With r²SCAN, we obtain for the fcc Cu(111) / 3 atomic planes of Ta-terminated WC-type TaN(0001) / fcc Cu(111) junction (written from the bottom layer up, lattice-matched with 4:3:4 surface cells, strains up to 0.4%, close-packed rows misoriented by 30° at the lower interface and 30° at the upper, upper lead a twin of the lower) (remark: an idealized interface) a TaN/upper Cu interfacial interlayer spacing of 2.31 Å, a shortest interfacial N-Cu distance, TaN to top Cu of 3.82 Å and a shortest interfacial Ta-Cu distance, TaN to top Cu of 2.54 Å.